DFT results

phosphorus at the coincidence-lattice interface of ruthenium (0001) with the nitrogen-terminated (111) face of TiN, area per solute 1.01 nm², supercell with 16:13 surface cells, rotation angle 13.9°, in-plane strains in TiN of 0.3% and 0.3%; PBEsol (remark: the same calculation in r2SCAN missed its lab check; an idealized interface, with no sites tried inside the TiN); effect of solute on work of separation, per solute atom, Rice-Wang (positive = cohesion-enhancing, negative = embrittling), Ru-side fracture surface carrying the solute -1.85 eV
ruthenium aluminide (Pm-3m), vacancy-mediated cobalt diffusion, occupying the Ru lattice site, associated with a missing Ru atom; optB86b-vdW on r2SCAN geometries (remark: not checked against measurements; an upper bound; activation energies built on it missed their lab check); migration barrier in all three dimensions 2.16 eV; highest saddle-point energy for solute jumps, relative to the most stable solute–vacancy pair 2.16 eV
bare monoclinic HfO2(001), etch step *HfF + HF(g) → *HfF-F + H (on 1 O) (HF splitting its H-F bond; once the site has reacted with 1 HF), 1.06 nm² cell; r2SCAN+rVV10 (remark: not checked against measurements; the surface is metastable, as it has a lower form); adsorption energy of the reactant in the initial state, negative when bound -0.36 eV; energy of reaction, separated reactants to product -2.65 eV
the second transition state in the aqueous cleavage of the Si-O bond of Si(CH(CH3)2)(OH)2-OSiH3 (a cluster model of a low-k film or a silane's monolayer) by water (helped by H3PO4), 3 further explicit waters, etchant at 1 mol/L, associative path; at this point: Si-O breaks and H transfer; B3LYP-D4/C-PCM; length of the Si–O bond to the leaving group 2.022 Å; magnitude of the imaginary vibrational frequency 574 cm^-1
the transition state for diffusion of H into the stepped Mo(321) surface, 1.8 H atoms/nm², between its most stable site on the surface and that up to 2.15 Å deep; rev-vdW-DF2; smaller of the two hydrogen normal-mode frequencies transverse to the reaction path with the host immobilized 1264 cm^-1; H vibrational frequency (higher of two transverse modes, frozen lattice) 1874 cm^-1
HCl adsorbed on clean Ge(100)-p(2×2) with tilted dimers, 1.6 molecules nm⁻², reaction HCl(g) → HCl(surface, split or whole), surface area of 1.28 nm² per cell; HSE06//r2SCAN+rVV10 (remark: r2SCAN+rVV10 missed its lab check on metals); coverage-averaged reaction energy, 0 → this coverage -1.77 eV; average ΔE of reaction over the coverage range from 0.8 per nm² to the present coverage -1.79 eV
Hacac adsorbed on Sc/Si-terminated ScSi(010) (axes c < a < b), Hacac: acetylacetone (enol); rev-vdW-DF2 (remark: this method missed its lab check on binding energies; the program warned about an electronic state); adsorption Gibbs free energy ΔG_ads(T, p) at T = 200 °C and p = 10 Pa, harmonic approximation -1.32 eV; adsorption Gibbs free energy ΔG_ads(T, p) at T = 300 °C and p = 10 Pa, harmonic approximation -1.02 eV; adsorption Gibbs free energy ΔG_ads(T, p) at T = 400 °C and p = 10 Pa, harmonic approximation -0.73 eV
gas-phase dissociative ionization e⁻ + SnMe2Et → SnMeEt⁺ + CH3 + 2 e⁻; ωB97M-V//ωB97X-D3(BJ) (remark: not checked against measurements); Eth (thermochemical, 0 K) 9.18 eV
GaAs (F-43m), Be on Ga's site at the intrinsic stacking fault on (111), charge -1; r2SCAN (VASP); beryllium Bader net charge at the nearest site to the fault plane 1.5 e; distance from Be on the site closest to the fault plane to its nearest As neighbor 2.297 Å; off-center displacement of Be at the site closest to the fault plane 0.01 Å; Q_Bader(Be), far from the fault 1.5 e; shortest Be–As bond length far from the fault 2.294 Å; distance of the Be atom from its ideal site in the bulk-like region far from the fault 0.00 Å
monoclinic zirconia, point defect N_{i}, charge state +1; r²SCAN (remark: such values missed their lab check, which had only other elements); ΔEB(Zr 3d) w.r.t. perfect bulk (initial-state approx., 1 atom, 2.2 Å from defect center) 0.07 eV; ΔEB(Zr 3d) w.r.t. perfect bulk (initial-state approx., 1 atom, 2.5 Å from defect center) 0.19 eV; ΔEB(Zr 3d) w.r.t. perfect bulk (initial-state approx., 1 atom, 3.0 Å from defect center) 0.35 eV; ΔEB(Zr 3d) w.r.t. perfect bulk (initial-state approx., 1 atom, 3.1 Å from defect center) 0.35 eV; ΔEB(Zr 3d) w.r.t. perfect bulk (initial-state approx., 1 atom, 3.2 Å from defect center) 0.13 eV; ΔEB(Zr 3d) w.r.t. perfect bulk (initial-state approx., 1 atom, 3.5 Å from defect center) 0.33 eV
IGZO (P2/m), point defect Zn_{Ga}, Ga and Zn ordered in rows, charge 0, spin 1/2, about Cs symmetry, nucleus: O with 3 Zn at 1.98 to 1.99 Å and 1 Ga at 2.00 Å, 2.62 Å from the atom with the most spin; r2SCAN on HSE06 geometries (remark: in a test radical the isotropic part was over 25% off the all-electron value); ¹⁷O Fermi contact term -12.3 MHz; axial component of the ¹⁷O hyperfine tensor, (A∥ − A_iso)/2 -16.5 MHz
bare amorphous Al2O3 substrate, reaction O-[C4H12NSi]* + HfCl4 → O-HfCl3* + [C4H12NSi]Cl* at a full inhibitor layer of (dimethylamino)trimethylsilane (bound by SiMe3(NMe2) → SiC4H12N* + CH3*; 0.9 per nm²), A = 1.11 nm² per cell; optB88-vdW//r2SCAN+rVV10 (remark: not checked against measurements; one patch of a glass that a learned potential made); ΔE, separated reactants → adsorbed products -1.31 eV
oxidation of the Si-Si bond in the silicon cluster model Si(SiH3)F2-SiH3 by Cl2 in aqueous solution, alternative to the lowest reaction path found, via single-step oxidation, 3 extra explicit waters, c(etchant) = 1 mol/L; r2SCAN-D4/SMD//B3LYP-D4 (remark: this method missed its lab check); ΔG‡(25 °C, largest rise from reactants or any earlier minimum) 48.5 kJ/mol
clean (110) surface of GaAs, reaction Be (adatom) + Ga (top layer) → Be (top layer) + Ga (adatom) (an adatom's exchange into the top layer), A = 1.35 nm² per surface cell; ωB97M-V//r2SCAN+rVV10 (remark: not checked against measurements); net energy change on reaction, ΔE -0.88 eV
gaseous OsO3, name: osmium trioxide; ωB97X-D3(BJ); harmonic frequency 1 of 6 (lowest to highest) 163 cm^-1; harmonic frequency 2 of 6 (lowest to highest) 321 cm^-1; harmonic frequency 3 of 6 (lowest to highest) 322 cm^-1; harmonic frequency 4 of 6 (lowest to highest) 1049 cm^-1; harmonic frequency 5 of 6 (lowest to highest) 1049 cm^-1; harmonic frequency 6 of 6 (lowest to highest) 1101 cm^-1
reaction Pt(MeCp)(CH3)3(g) + SiH4(g) → PtSi(s) + cyclo[C(CH2)CHCHCHCH](g) + 3/2 C2H4(g) + 4 H2(g); rev-vdW-DF2 (remark: this method missed its lab check, putting depositions too far uphill); ΔE_rxn (electronic) 0.08 eV; reaction free energy ΔG(T = 200 °C, pi = 1 bar for each gas) -3.07 eV; reaction free energy ΔG(T = 300 °C, pi = 1 bar for each gas) -3.61 eV; reaction free energy ΔG(T = 400 °C, pi = 1 bar for each gas) -4.16 eV
Si(100)-(2×1) slab fully F-capped at the dimers, one F per dimer atom, etch step (*Ge)SiF3 + *Ge-F → *Ge + *Ge + SiF4(g) (SiF4 leaving, with a neighbour's F; once the site has reacted with 2 F2; Ge in place of three of the site's Si neighbours), surface area of 1.18 nm² per cell; r2SCAN+rVV10; ΔZPE‡ -0.01 eV; zero-point correction to the reaction energy to the separated products -0.02 eV
dissociative ionization of gaseous PdF3 into PdF2 + F⁺ + 2 e⁻ by electron impact; CCSD(T)//ωB97X-D3(BJ) (remark: not checked against measurements; a ground state's spin is unsure); Eth (thermochemical, 0 K) 19.21 eV
Si vacancy on Ni/Si-terminated fluorite NiSi2(110), unreconstructed; r²SCAN (remark: not checked against measurements; this ideal face wouldn't be stable in equilibrium); Vineyard hopping prefactor ν, [-110] direction 42 THz; unstable-mode frequency at the saddle point, [-110] hop (magnitude) 2.5 THz
gaseous tetrakis(tert-butoxo)zirconium (Zr(OtBu)4), C atom (bonded to O and 3 C; one of 4 alike), isolated molecule; HSE06 ΔSCF on r2SCAN+rVV10 geometries (remark: its lab check passed, but lacked some of these elements); C 1s CEBE (vs. vacuum, calibrated to one measured line) 291.80 eV; ΔEB(C 1s) relative to C bound to 4 H in CH4(g) 0.96 eV
amorphous Si2N2O with 1.7 NH2, 3.4 OH and 3.4 NH per nm², reaction NH2* + H2O2 → OOH* + NH3 (surface group's replacement), A = 1.18 nm² per surface cell; rev-vdW-DF2//r2SCAN+rVV10 (remark: not checked against measurements; its edge-sharing tetrahedra may be unusually reactive; one patch of a glass that a learned potential made); activation energy with respect to the adsorbed reactant 0.67 eV; TS energy vs. separated reactants -0.04 eV; barrier for the back reaction out of an intermediate 0.98 eV
gaseous RuH2(PF3)4, name: dihydridotetrakis(trifluorophosphine)ruthenium; ωB97X-D3(BJ); center–ligand internuclear distance R(Ru–H) 1.632 Å; center-to-ligand d_min(Ru–P) 2.199 Å; center-to-ligand d_max(Ru–P) 2.221 Å; bond angle ∠(H–Ru–H) 85 °; smallest H–Ru–P bond angle 79 °; widest angle at ruthenium between Ru–H and Ru–P bonds 175 °
B4 zinc oxide, point defect C_{Zn}, defect charge +2, C in a relaxed off-site position, scattering by free carriers excluded, 1e20 defects per cm³, mean over crystal directions; HSE06 (partly with r2SCAN force constants) + T-matrix and Boltzmann transport (remark: the same calculation in r2SCAN missed its lab check on dopants that give free carriers; the defect's scattering is probably a little low; rough, as an atom is too loosely held to be harmonic); κph at room temperature for a 20 nm phonon-boundary scattering length 7.04 W/m·K; κph at room temperature for a 100 nm phonon-boundary scattering length 9.97 W/m·K; κph at room temperature for a 1000 nm phonon-boundary scattering length 12.5 W/m·K
amorphous W72Si18N10, melt-quenched; PBEsol (remark: a learned potential made the glass); minimum N–N interatomic distance 2.50 Å; N–Si distance of closest approach 1.77 Å; N–W distance of closest approach 1.94 Å; minimum Si–Si interatomic distance 2.29 Å; Si–W distance of closest approach 2.36 Å; minimum W–W interatomic distance 2.50 Å
H_fcc/Ru(0001) at θ_H = 1, C atom (in CH3O; bonded to 3 H and O) of reacted HCHO (turned into CH3O (with H from the slab, on Ru)), θ = 0.99 nm⁻²; r2SCAN+rVV10 (remark: other products may be lower); bond distance R(C–H) 1.09 Å; bond distance R(C–O) 1.42 Å; height along the surface normal, measured from the adsorbate-free slab's topmost heavy atom 2.9 Å
isolated system of one neutral aluminum atom and one neutral tin atom, lowest-energy state found, classical scattering from the repulsive branch, Sn incident on Al at rest, as a function of laboratory energy; scalar-relativistic r2SCAN (remark: not checked against measurements); nuclear stopping cross section per target atom at a projectile energy of 540 eV 624 eV Å²; nuclear stopping cross section per target atom at a projectile energy of 1620 eV 1130 eV Å²; nuclear stopping cross section per target atom at a projectile energy of 5400 eV 1920 eV Å²
[Al(C4H4O4)(H2O)5]⁺ cation in water, octahedral, singlet, ligand bound by 1 carboxyl O; ligand, in any protonation state: succinate; ωB97M-V/SMD//B3LYP-D4 with no outer waters; Wiberg bond order of the Al–O(carboxyl) bond 0.45; WBI_min(Al–OH2) 0.35; greatest Al–Ow Wiberg index among the water ligands 0.38
molybdenum disilicide (I4/mmm), point defect Hf_{Mo}; r²SCAN; defect relaxation volume (225-site supercell) 7.1 Å3; distance from the point-defect atom to the closest silicon atom 2.63 Å; net atomic charge of the Hf defect atom from Bader analysis 1.19 e
solid In(C6H14PSe2)3 (C6H14PSe2 has SMILES CC(C)P(=[Se])([Se-])C(C)C), molecular crystal, space group P21/c, Z = 4 in the primitive cell, hypothetical structure based on the Ga analogue; rev-vdW-DF2; calculated density 2.056 g/cm³; unit cell dimension along the unique axis 20.733 Å
wurtzite GaN (P63mc), B on Ga's site next to a vacancy of Ga, charge 0, spin 3/2, about C1 symmetry, nucleus: Ga with 4 N at 1.92 to 2.00 Å, 2.0 Å from the atom with the most spin; r2SCAN on HSE06 geometries (remark: the isotropic part lacks core polarization; in a test radical the isotropic part was over 25% off the all-electron value); isotropic hf interaction constant a of ⁶⁹Ga -33.0 MHz; b(⁶⁹Ga) (axial hf term, A∥ = a + 2b) 1.04 MHz
the reaction Hf(MeCp)(NH2)* → Hf(MeCp)(NH)* + H* on Hf/N-terminated HfN(100); r2SCAN+rVV10//rev-vdW-DF2 (remark: this method puts whole depositions too far uphill; the program warned about an electronic state); surface reaction energy ΔE, each adsorbate in its own cell -0.43 eV
otherwise clean Si(001)-2×1, with its top three layers of Ge, reaction Cl* + H* → HCl(g) (recombinative desorption) at neighbouring atoms of two dimers in one row (Ge-Cl and Ge-H), A = 2.36 nm² per surface cell; HSE06-D3(BJ)//r2SCAN+rVV10 (remark: r2SCAN+rVV10 missed its lab check on barriers; a state with two lone dangling bonds may have a lower, spin-polarized form); E_act 1.24 eV; overall reaction barrier, maximum energy rise from any state to a subsequent state, including product desorption 1.66 eV